Computed values

compound	symmetry	system	method	remark	result
BiLa5Rh2	Fmmm	Pb replacing Bi (Pb_Bi), 1 of 4 replaced	PET-MAD-S 1.6+D3(BJ) (machine-learned potential)	doubtful	ΔE_sub 0.6 eV
Ca2InNi4Sb3	C222	-	DFT-r2SCAN	-	D(E) averaged from about 0.4 eV below to about 0.4 eV above EF 0.527 states/eV per atom
GaN4ScY2(0 1 0) surface	C2/m	6.5 Å thick layer	HISS+SOC	-	calculated minimum direct energy gap 2.386 eV
half-Heusler AsIrZr(1 1 0) surface	-	17.2 Å thick layer	HSE12s	-	ionization energy 4.0 eV
GeHfIr	Pnma	neutral missing Ir atom (v_Ir), 24-atom cell, μi = μi(pure element)	PET-OMAD-S (machine-learned potential)	-	E_form 1.9 eV
MgNbRuAl	F-43m	-	r2SCAN+rVV10	-	conduction-band effective mass 0.32 m₀
Au4Pd3(0 1 0) surface	Immm	9.8 Å thick layer	DFT-PBEsol	-	D(E) averaged from about 0.2 eV below to about 0.2 eV above EF 0.713 states/eV per atom
BO3Sb	P-1	two-dimensional (2D) nanosheet, 4-layer	rVV10	-	mean NN distance 1.515 Å; thickness between the outermost atoms 22.46 Å; mean spacing of neighbouring layers 6.188 Å
La2N4W	Fddd	-	rev-vdW-DF2	-	calculated band gap 1.4 eV
Sc2C	R-3m	(11-20) surface, 13.2 Å film	DFT-PBEsol	-	D(E) averaged from about 0.2 eV below to about 0.2 eV above EF 0.780 states/eV per atom
CsP2RbZn2	P-3m1	-	DFT-PBEsol	without LO-TO splitting	highest-frequency Γ mode without LO–TO splitting 317 cm^-1
MnTe6Ti2	-	two-dimensional (2D) nanosheet	DFT-PBEsol	-	work function φ 4.7 eV